First-principles data

We ran LDA on rhombohedral TiSi<sub>2</sub>N<sub>4</sub> (R3m) and found that its electron effective mass is 0.77 m_e.
We ran GGA-PBE on orthorhombic Nb<sub>2</sub>O<sub>5</sub> (niobium oxide) (Pmm2) and found that its computed smallest direct gap is 2.135 eV. In experiments on Nb2O5 (orthorhombic, Pbam), the band gap is 3.5 eV.
When Pb8S3Se5 (Pmm2) is calculated with GGA-PBEsol, the formation energy is -0.54 eV/atom.
We ran GGA-PBEsol on hexagonal Ta-Mn-Fe compound TaMnFe<sub>4</sub> (P-6m2) (same cell size and shape as VMnFe<sub>4</sub>) (remark: doubtful) and found that its magnetic moment is 0.36 μB/atom.
We ran WC on trigonal Al<sub>2</sub>AsSb (P3m1) and found that its bulk modulus is 60 GPa.
When an isolated sheet of Hf<sub>4</sub>TiSe<sub>10</sub> (hafnium titanium selenide) (biaxially strained in plane by -1%) is calculated with GGA-PBEsol (remark: doubtful: the gap is so narrow that the bands may be crossed or inverted), the computed smallest direct gap is 0.128 eV.
We ran MEAM (force field) on cubic Fe-Co compound FeCo<sub>3</sub> (Pm-3m) and found that its bulk modulus is 212 GPa.
When monoclinic Na<sub>2</sub>LaYO<sub>4</sub> (sodium lanthanum yttrium oxide) (C2/m) (-3% axial strain in the [100] direction) is calculated with GW (G0W0@PBE), the computed smallest direct gap is 5.845 eV.
We ran GGA-PBEsol on a sheet of SnO and found that its electron affinity is 2.52 eV.
When orthorhombic SnGeS<sub>2</sub> (Pmn2<sub>1</sub>) (at 4 GPa) is calculated with LDA (remark: without LO-TO splitting), the highest zone-center phonon is 308 cm-1.
We ran r²SCAN on rhombohedral KYS<sub>2</sub> (potassium yttrium sulfide) (R-3m) (under biaxial strain of +3% in the (0001) plane) and found that its lowest optical phonon at the zone centre (negative if imaginary) is 103.1 cm⁻¹, its mean electronic relative permittivity is 4.366, its long-wavelength refractive index (mean over directions) is 2.089 and its birefringence (extraordinary less ordinary index) is -0.262.
When orthorhombic Ge<sub>2</sub>C (Imma) is calculated with LDA, the formation energy is 0.59 eV/atom.
When trigonal GaAl<sub>5</sub>P<sub>6</sub> (gallium aluminum phosphide) (P3m1) is calculated with PBE+D3(BJ) (remark: doubtful: it includes the strain energy of another functional's geometry), the formation energy is -0.55 eV/atom.
We ran GW (G0W0@LDA) on antifluorite Li<sub>2</sub>S (Fm-3m) (under biaxial strain of +2.4% in the (110) plane) and found that its computed band gap is 5.05 eV.
We ran GGA-PBEsol on monoclinic Mg<sub>2</sub>SSe (Cm) and found that its density is 2.731 g/cm³, its mean distance to the nearest neighbour is 2.480 Å, its lattice constant a is 15.00 Å, its lattice constant b is 4.120 Å, its lattice constant c is 9.729 Å and its β of the conventional cell is 104.4 °.
When BaSrTi2O6 (P4mm) (+2% biaxial strain in the (110) plane) is calculated with GGA-PBEsol, the energy relative to the unstrained cell is 8.138 meV/atom and the mean in-plane stress, positive in tension is 5.234 GPa.
When an isolated sheet of InSbSeTe<sub>2</sub> (biaxially strained in plane by -1%) is calculated with GGA-PBE (remark: doubtful: the k-points may have missed a band edge, or a crossing of bands), the ionization potential is 5.34 eV.
When InAlN2 (R3m) (-0.8% uniaxial strain along [0001]) is calculated with PBE+D3, the volume is 13.1 Å³/atom.
When trigonal InBN<sub>2</sub> (P3m1) is calculated with PET-OMat-S (machine-learned potential), the formation energy is 0.14 eV/atom.
We ran LDA on PbCd4S5 (C2/m) and found that its formation energy is -0.75 eV/atom.
We ran GGA-PBEsol on hexagonal KSrCO<sub>3</sub>F (P-6m2) (remark: without LO-TO splitting) and found that its highest zone-center phonon is 1430 cm-1.
When orthorhombic Sr-Bi compound Sr<sub>3</sub>Bi<sub>4</sub> (Fdd2) is calculated with GGA-PBE, the formation energy is -0.70 eV/atom.
When Gd2AlGaO6 (Cm) is calculated with MACE-MPA-0 (machine-learned potential), the volume is 13.2 Å³/atom.
When monoclinic CdHgZn<sub>3</sub>Te<sub>5</sub> (cadmium mercury zinc telluride) (Cm) is calculated with PET-OMat-S (machine-learned potential) (remark: without LO-TO splitting), the highest zone-center phonon is 171 cm-1.